Computed values

- Co at the Σ11 (113)[1-10] symmetric tilt grain boundary in fcc Ir, substituting for Ir, 1.17 solute atoms per nm²: DFT (LDA) magnetic moment of the Co solute 1.12 μB
- fcc Cu Σ5 (210)[001] symmetric tilt grain boundary with Co segregant, on Cu sites, solute coverage 1.17 atoms/nm²: DFT-PBEsol (remark: the solute's site lies off the boundary plane) magnetic moment of the Co solute 1.37 μB
- Co at the symmetric (202̄1)[12̄10] tilt GB in Ru (hcp), on Ru sites, solute coverage 1.39 atoms/nm²: DFT-PBEsol (remark: the functionals differ on the solute's moment) magnetic moment of the Co solute 0.00 μB
- Co on the Ni site at the Σ3 (112)[11̄0] symmetric tilt grain boundary of CsCl-type NiAl, 2.49 solute atoms/nm²: DFT (r2SCAN) (remark: the solute's site lies off the boundary plane; the functionals differ on the solute's moment) magnetic moment of the Co solute 1.11 μB
- Co on the Al site at the Σ3 (111)[11̄0] symmetric tilt grain boundary of CsCl-type RuAl, 3.24 solute atoms/nm²: DFT-PBEsol (remark: the functionals differ on the solute's moment) magnetic moment of the Co solute 1.43 μB
- cobalt-containing Σ = 7 (321)[1̄11] symmetrical tilt boundary in body-centred cubic W, on W sites, solute coverage 2.66 atoms/nm²: DFT-PBEsol (remark: the functionals differ on the solute's moment) magnetic moment of the Co solute 0.00 μB
- Co substituting for Al at the (211) twin boundary in θ-CuAl2, 2.71 solute atoms/nm²: DFT-PBEsol (remark: may include another fault beside the boundary; the functionals differ on the solute's moment) magnetic moment of the Co solute 0.00 μB
- Co on Si sites of the (011) twin boundary in the C54 polymorph of TiSi₂, 3.53 solute atoms per square nanometre, a-axis shortest, c-axis longest: DFT (r2SCAN) (remark: the functionals differ on the solute's moment) magnetic moment of the Co solute 1.41 μB